Task: estimate the r²SCAN+rVV10 result for epsilon1-copper germanide (spin polarization neglected).
Answer: atomic volume 12.2 A^3/atom

Q: What does DFT-PBEsol give for LuMnC [P42/mmc]?
A: The atomic volume is 14.4 A^3/atom.

Task: estimate the r²SCAN+U result for NiY$_2$SiO$_6$ [C2/c].
Answer: atomic volume 12.6 A^3/atom

Task: estimate the r²SCAN+U result for TiSrO$_2$ [P4/nmm].
Answer: atomic volume 14.8 A^3/atom